{"compound": "(Zn, Ti)-codoped w-AlN with Zn on 16.7% and Ti on 16.7% of cation sites", "system": "stress-free, one quasi-random Al32Zn8Ti8N48 cell, lowest unconstrained path found for polarization reversal in 48 formula units", "method": "DFT-r2SCAN", "remark": "not checked against measurements", "switching barrier [meV per formula unit]": 83.6}